First-principles data

P63/mmc WSe2(0001) on P4mm BaTiO3(100), fit 2 by r2SCAN+rVV10 -> work of separation 0.519 J/m^2, shortest nearest-neighbour distance across the interface 2.96 Å, potential step due to the interface dipole -0.283 eV
TiO2 (112) (I41/amd) on Sr3As4 (010) by r2SCAN+rVV10 -> work of separation 0.687 J/m^2, shortest nearest-neighbour distance across the interface 2.44 Å, potential step due to the interface dipole 1.62 eV
I4/mmm TaNi2(001) on Fm-3m PbSe(100) by r2SCAN+rVV10 (remark: this method failed a lab check: work of separation) -> work of separation 1.99 J/m^2
Ir (100) on GaSb (100) by r2SCAN+rVV10 (remark: this method failed a lab check: work of separation) -> work of separation 3.87 J/m^2
ScF3 (110) on cubic CdS (110) by r2SCAN+rVV10 -> work of separation 0.863 J/m^2, shortest nearest-neighbour distance across the interface 2.36 Å, potential step due to the interface dipole 1.82 eV
LaRh (010) on ZrGe2 (021) by r2SCAN+rVV10 -> work of separation 1.97 J/m^2, shortest nearest-neighbour distance across the interface 2.47 Å, CPD -1.94 eV
Ca2Sn (100) on Na2S (111) by r2SCAN+rVV10 -> work of separation 0.655 J/m^2, shortest nearest-neighbour distance across the interface 2.71 Å, potential step due to the interface dipole 1.59 eV
Im-3m Ta(110) on P4mm PbTiO3(100) by r2SCAN+rVV10 (remark: this method failed a lab check: work of separation) -> work of separation 2.57 J/m^2
Lu (0001) on TiSi (110) by r2SCAN+rVV10 -> work of separation 2.86 J/m^2, shortest nearest-neighbour distance across the interface 2.71 Å, CPD -0.346 eV
BeTe (110) on Sb2Se3 (100) by r2SCAN+rVV10 -> work of separation 0.304 J/m^2, shortest nearest-neighbour distance across the interface 2.32 Å, potential step due to the interface dipole 0.770 eV
MgTe (10-10) on rhombohedral Al2O3 (01-12) by r2SCAN+rVV10 -> work of separation 0.675 J/m^2, shortest nearest-neighbour distance across the interface 2.02 Å, potential step due to the interface dipole 1.29 eV
P42/mnm SnO2(110) on Pbam Ca2SnO4(101) by r2SCAN+rVV10 -> work of separation 1.30 J/m^2, shortest nearest-neighbour distance across the interface 1.99 Å, potential step due to the interface dipole 1.23 eV
Ba4Sb2O (101) on CuInS2 (103) by r2SCAN+rVV10 -> work of separation 1.54 J/m^2, shortest nearest-neighbour distance across the interface 2.14 Å, potential step due to the interface dipole -2.97 eV
TaAs (001) on cubic TaN (100) by r2SCAN+rVV10 -> work of separation 1.36 J/m^2, shortest nearest-neighbour distance across the interface 2.19 Å, CPD 1.27 eV
P-3m1 SrZn2As2(0001) on R-3m Bi2Se3(0001) by r2SCAN+rVV10 -> work of separation 0.522 J/m^2, shortest nearest-neighbour distance across the interface 2.64 Å, potential step due to the interface dipole -0.0495 eV
P63/mmc Nb2AlC(0001) on Pnma GeS(100) by r2SCAN+rVV10 (remark: this method failed a lab check: work of separation) -> work of separation 2.73 J/m^2
Nb2Se (100) on ZrGe2 (021) by r2SCAN+rVV10 -> work of separation 1.52 J/m^2, shortest nearest-neighbour distance across the interface 2.42 Å, CPD -0.710 eV
P4/nmm NdOBr(001) on Fd-3m Ge(100) by r2SCAN+rVV10 -> work of separation 0.329 J/m^2, shortest nearest-neighbour distance across the interface 3.61 Å, potential step due to the interface dipole 0.542 eV
AgCuS (010) on tetragonal BaTiO3 (100) by r2SCAN+rVV10 -> work of separation 0.501 J/m^2, shortest nearest-neighbour distance across the interface 2.57 Å, potential step due to the interface dipole -0.722 eV
Bi2TeO6 (010) on Ga2AsP (001) [zincblende (100)] by r2SCAN+rVV10 -> work of separation 1.92 J/m^2, shortest nearest-neighbour distance across the interface 1.57 Å, potential step due to the interface dipole 2.02 eV
Ag (100) on Sb2S3 (100) by r2SCAN+rVV10 (remark: this method failed a lab check: work of separation) -> work of separation 0.670 J/m^2
VIr3 (110) on Rh2P (110) by r2SCAN+rVV10 -> work of separation 4.65 J/m^2, shortest nearest-neighbour distance across the interface 2.38 Å, CPD -0.188 eV
ZnSe (110) on ZrOS (110) by r2SCAN+rVV10 -> work of separation 1.10 J/m^2, shortest nearest-neighbour distance across the interface 2.32 Å, potential step due to the interface dipole 0.412 eV
Sb(0001) on Ta2C(01−11) (anti-CdI2 structure) by r2SCAN+rVV10 -> work of separation 1.41 J/m^2, Young contact angle θ_Y 0 °, vertical distance across the interface 2.31 Å